When Cs5CuO2Se [P4/mmm] is calculated with HSE, the calculated minimum direct band gap is 2.09 eV and the calculated electronic band gap Eg with SOC included is 2.06 eV.
We ran HSE on Sr2SeAt2 [P-3m1] and found that its calculated minimum direct band gap is 3.71 eV, its calculated electronic band gap Eg with SOC included is 2.55 eV and its calculated direct band gap with SOC is 2.85 eV.
When C21H14ClNO [P-1] is calculated with HSE, the calculated minimum direct band gap is 3.44 eV and the calculated electronic band gap Eg with SOC included is 3.44 eV.
We ran r²SCAN on NbNiGa [F-43m] and found that its calculated minimum direct band gap is 0.33 eV.
When Li2Fe(PO4)2 [P-1] is calculated with HSE, the calculated minimum direct band gap is 2.52 eV.
We ran r2SCAN+rVV10 on Ra2Po3 [P-1] and found that its calculated minimum direct band gap is 0.94 eV and its calculated electronic band gap Eg with SOC included is 0.58 eV.
When Hg2GeSiP4 [I-4] is calculated with HSE, the calculated minimum direct band gap is 1.42 eV, the calculated electronic band gap Eg with SOC included is 1.41 eV and the calculated direct band gap with SOC is 1.41 eV.
We ran HSE on NaMnBO3 [C2/c] and found that its calculated minimum direct band gap is 4.30 eV.
We ran HSE on Ca3BN3 [P4/mmm] and found that its calculated minimum direct band gap is 1.34 eV and its calculated electronic band gap Eg with SOC included is 1.32 eV.
We ran HSE on Li2BiPuO6 [R-3] and found that its calculated minimum direct band gap is 2.11 eV.
We ran HSE on Rb3NdHo2Te6 [C2/m] (remark: 4f levels left out) and found that its calculated minimum direct band gap is 2.57 eV.
We ran HSE on K2Pu3O8(TeO3)2 [P-1] and found that its calculated minimum direct band gap is 2.71 eV.
When CuRuTeO6 [C2/c] is calculated with HSE, the calculated minimum direct band gap is 1.03 eV.
We ran r²SCAN on Li3Ca2TaSe6 [C2/m] and found that its calculated minimum direct band gap is 1.41 eV and its calculated electronic band gap Eg with SOC included is 1.00 eV.
When Ni2FeAsO6 [R3] is calculated with HSE, the calculated minimum direct band gap is 3.09 eV.
We ran HSE on Rb3TaTe4 [I-43m] and found that its calculated minimum direct band gap is 2.01 eV, its calculated electronic band gap Eg with SOC included is 1.85 eV and its calculated direct band gap with SOC is 1.85 eV.
We ran r²SCAN on Na2Am(CO3)(PO4) [P21/m] and found that its calculated minimum direct band gap is 0.62 eV and its calculated electronic band gap Eg with SOC included is 0.29 eV.
When NiSO4·H2O [C2/c] is calculated with HSE, the calculated minimum direct band gap is 5.66 eV.
We ran r²SCAN on Na10YbSn12 [I-43m] and found that its calculated minimum direct band gap is 0.55 eV and its calculated electronic band gap Eg with SOC included is 0.28 eV.
When Na2O2·8H2O [C2/c] is calculated with HSE, the calculated minimum direct band gap is 5.63 eV and the calculated electronic band gap Eg with SOC included is 5.61 eV.
We ran r2SCAN+rVV10 on C11H15Cl2N2O3Re [P21] and found that its calculated minimum direct band gap is 1.39 eV and its calculated electronic band gap Eg with SOC included is 1.40 eV.
We ran HSE on GaSe2 [P-1] and found that its calculated minimum direct band gap is 1.49 eV and its calculated electronic band gap Eg with SOC included is 1.43 eV.
When C14H12N2O6 [P21/c] is calculated with HSE, the calculated minimum direct band gap is 3.54 eV and the calculated electronic band gap Eg with SOC included is 3.50 eV.
We ran r²SCAN on skutterudite Sn3Ir2S3 [R-3] and found that its calculated minimum direct band gap is 0.96 eV and its calculated electronic band gap Eg with SOC included is 0.99 eV.